First-principles data

According to DFT-PBEsol, monoclinic intermetallic Pd8Sn3 [C2/m] has a mean atomic volume of 15.9 A^3/atom.
According to DFT-r2SCAN, PdPt5B2 [Immm] has a bulk modulus B_0 of 240 GPa.
At the DFT-PBEsol level, trigonal lead metaantimonate [P-31m] (+1.5% strain applied along the [1-100] axis) shows a theoretical minimum direct band gap of 2.258 eV.
According to DFT-HSE06, Zr3Rh2Ga4 [P-6] (at 8 GPa) has a theoretical band gap E_g of 0.00 eV.